First-principles data

one-shot HSE06 on r²SCAN+rVV10 orbitals and geometries predicts that a free-standing (110) film of 6 cation layers cut from rutile (P42/mnm) TiO2 (2×1 cell, bare, doped with 1 Ge for Ti per 38 Å² cell, dopants in the second cation layer) (remark: not checked against measurements) has a solution energy (taking up rutile GeO2 and giving off rutile TiO2) of 0.336 eV per Ge.

LDA on r²SCAN+rVV10 geometries predicts that a freestanding (-111)-oriented monoclinic ZrO₂ (P21/c) thin film with a thickness of 6 cation layers (with 2 H2O taken up on each face, doped with 1 Ge for Zr per 44 Å² cell, dopants in the second cation layer) (remark: not checked against measurements) has a dopant solution energy (source: rutile GeO₂, sink: monoclinic ZrO₂) of 0.951 eV per Ge.

one-shot HSE06 on r²SCAN+rVV10 orbitals and geometries predicts that a free-standing (111) slab of polar orthorhombic (Pca21) Hf₀.₅Zr₀.₅O₂ with 6 cation layers (polar axis c, Hf and Zr in alternate planes, with 1 × (OH⁻ added on the positive face and H⁺ added on the negative face), doped with 1 Ge for Hf per 45 Å² cell, dopants in the outermost cation layer at the polarization's positive face) (remark: not checked against measurements) has a dopant solution energy (source: rutile GeO₂, sink: monoclinic HfO₂) of 0.309 eV per Ge.